First-principles data

Calculations on C4H5ON2I (space group P-1) with r²SCAN+rVV10 yield a per-atom electron population of the occupied N(2p) states of 3.8, an occupied N 2p band centre relative to the VBM of -4.61 eV, a per-atom electron population of the occupied I(5p) states of 4.9 and an occupied I 5p band centre relative to the VBM of -2.09 eV.
Calculations on the platinum germanide Pt5Ge2 (space group C2/c) with r2SCAN yield a per-atom electron population of the occupied Pt(5d) states of 9.0, a band center ε_5d − E_F of occupied Pt states of -3.39 eV, a per-atom electron population of the occupied Ge(4s) states of 1.4, a band center ε_4s − E_F of occupied Ge states of -9.43 eV, a per-atom electron population of the occupied Ge(4p) states of 2.6 and a band center ε_4p − E_F of occupied Ge states of -4.56 eV.
Calculations on Cs4Pu3Si4O17 (space group P1) with r²SCAN+U yield a per-atom electron population of the occupied Si(3p) states of 0.9, an occupied Si 3p band centre relative to the VBM of -4.43 eV, a per-atom electron population of the occupied O(2p) states of 4.9 and an occupied O 2p band centre relative to the VBM of -2.68 eV.
Calculations on the Sr-Pd-Ag-Al compound SrPd2Ag2Al (space group Cmmm) with r2SCAN yield a per-atom electron population of the occupied Pd(4d) states of 9.5, a band center ε_4d − E_F of occupied Pd states of -2.79 eV, a per-atom electron population of the occupied Ag(4d) states of 9.8, a band center ε_4d − E_F of occupied Ag states of -5.41 eV, a per-atom electron population of the occupied Al(3p) states of 2.5 and a band center ε_3p − E_F of occupied Al states of -3.08 eV.
With r²SCAN+rVV10, we obtain for the potassium zinc indium bromide K3ZnIn3Br8 (space group R-3m) a per-atom electron population of the occupied K(3p) states of 6.0, an occupied K 3p band centre relative to the VBM of -12.99 eV, a per-atom electron population of the occupied Zn(3d) states of 10, an occupied Zn 3d band centre relative to the VBM of -6.36 eV, a per-atom electron population of the occupied In(5s) states of 1.9 and an occupied In 5s band centre relative to the VBM of -2.33 eV.
With r2SCAN, we obtain for BaMg6In2 (space group P4/mmm) a per-atom electron population of the occupied Ba(5p) states of 6.0, a band center ε_5p − E_F of occupied Ba states of -13.83 eV, a per-atom electron population of the occupied In(5s) states of 1.5, a band center ε_5s − E_F of occupied In states of -5.53 eV, a per-atom electron population of the occupied In(5p) states of 3.4 and a band center ε_5p − E_F of occupied In states of -1.80 eV.
Calculations on K2FeCl5·H2O (space group Pnma) with r²SCAN+U yield a per-atom electron population of the occupied H(1s) states of 0.4, an occupied H 1s band centre relative to the VBM of -7.52 eV, a per-atom electron population of the occupied Cl(3p) states of 5.6 and an occupied Cl 3p band centre relative to the VBM of -1.28 eV.
Calculations on VO2F (space group Cc) with r2SCAN yield a per-atom electron population of the occupied V(3d) states of 2.8, an occupied V 3d band centre relative to the VBM of -3.48 eV, a per-atom electron population of the occupied O(2p) states of 4.6, an occupied O 2p band centre relative to the VBM of -2.33 eV, a per-atom electron population of the occupied F(2p) states of 5.5 and an occupied F 2p band centre relative to the VBM of -3.89 eV.
Calculations on the cesium rubidium fluoride Cs5RbF6 (space group C2/m) with r2SCAN yield a per-atom electron population of the occupied Cs(5p) states of 5.9, an occupied Cs 5p band centre relative to the VBM of -5.40 eV, a per-atom electron population of the occupied Rb(4p) states of 6.0, an occupied Rb 4p band centre relative to the VBM of -7.77 eV, a per-atom electron population of the occupied F(2p) states of 5.9 and an occupied F 2p band centre relative to the VBM of -0.49 eV.
Calculations on the barium zinc gallium nitride Ba2ZnGaN (space group P21/m) with r²SCAN+rVV10 yield a per-atom electron population of the occupied Ga(4p) states of 2.8, a band center ε_4p − E_F of occupied Ga states of -1.02 eV, a per-atom electron population of the occupied N(2p) states of 4.7 and a band center ε_2p − E_F of occupied N states of -1.83 eV.
With r²SCAN+rVV10, we obtain for C4H11B10ClNO3Re (space group P1) a per-atom electron population of the occupied B(2p) states of 2.2, an occupied B 2p band centre relative to the VBM of -3.31 eV, a per-atom electron population of the occupied C(2p) states of 2.7, an occupied C 2p band centre relative to the VBM of -5.18 eV, a per-atom electron population of the occupied O(2p) states of 4.2 and an occupied O 2p band centre relative to the VBM of -6.10 eV.
With r2SCAN, we obtain for Y2Co3Ga9 (space group Cmcm) a per-atom electron population of the occupied Ga(4p) states of 2.1 and a band center ε_4p − E_F of occupied Ga states of -3.71 eV.